Simulation summary

## Fe2AuAs in Cm, #8
r2SCAN+rVV10 results
volumetric mass density: 10.93 g/cc
energy relative to competing phases: 83 meV/atom
cohesive energy (E_coh): 4.17 eV atom⁻¹
density of states at the Fermi level: 0.45 per eV per atom

## Ti4CN3 in R-3m
DFT-r2SCAN results
volumetric mass density: 5.29 g/cc
energy relative to competing phases: 11 meV/atom
cohesive energy (E_coh): 6.81 eV atom⁻¹
density of states at the Fermi level: 0.35 per eV per atom